formula, system, method, remark, "Zr 3d5/2 core-level binding energy (CLBE, from the surface's pre-adsorption vacuum level, aligned to one measured peak) [eV]"
bare m-ZrO2(-111) surface, "surface Zr atom (bonded to 6 O, and to N of the adsorbate; 0.8 Å below the adsorbate-free surface's top heavy atom) beside the adsorbed product of the step SiMe3(NMe2) → SiMe3* + NMe2*, coverage 0.75 per nm²", r2SCAN ΔSCF on r2SCAN+rVV10 geometries, "its lab check passed, but had no case like this; its calibration, in a metal, may not carry over; the product may have lower forms; less sure for a transition metal in a compound", 186.90